DFT results

At the LDA level, Sb substituting for P (3-fold site) in Mg2LaZnP3 (space group P63/mmc) (1 in 18) (remark: doubtful: it includes the strain energy of another functional's geometry) shows a substitution energy E_sub of 0.96 eV.
At the r2SCAN level, Sc3Ni4Ge4 (space group Immm) shows a length of lattice vector a of 3.890 Å, a cell parameter along the b axis of 6.573 Å and a unit-cell parameter c of 12.84 Å.
At the HSE12s level, MnPSe4 (space group C2/m) shows a DOS near EF (about ±0.2 eV) of 0.357 states/eV per atom, a spin polarization around the Fermi energy of 15.99 % and a largest local spin magnetic moment μ_spin of 3.917 Bohr magnetons.
At the BEEF-vdW level, silicon on the aluminum site in Pt2CuAl (space group P4/mmm) (25% Si) shows a DOS near EF (about ±0.4 eV) of 0.226 states/eV per atom.